First-principles data

* ordered In3.5Ga1.5Sn (space group No. 10): r2SCAN (remark: elastically unstable) C46 -3.2 GPa